Formula & Space group & Functional & Electrons per atom (filled shells, Te 5s) & Band centre from the Fermi level (filled shells, Te 5s) [eV] & Electrons per atom (filled shells, Te 5p) & Band centre from the Fermi level (filled shells, Te 5p) [eV] \\
\hline
monoclinic CuSbTe & #12 & r2SCAN+rVV10 & 1.9 & -11.95 & 4.5 & -3.55 \\